Calculated properties

Calculations on In2TlCsICl3 (Pm, monoclinic) with r2SCAN yield a unit-cell parameter a of 7.924 Å, a b-axis lattice constant of 4.541 Å, a c-axis length of 8.994 Å, a crystallographic density Dx of 4.334 g/cm³ and a mean nearest-neighbor separation of 2.976 Å.